Simulation summary

Formula, System, Functional, Remark, E_form from 0.75 perovskite-type BaTiO3 and 0.25 perovskite-type BaSnO3 [meV per formula unit]
(111) BaTiO3/BaSnO3 perovskite SL, "3/1 cation-layer stacking, stress-free", PBEsol, not checked against measurements, 2.0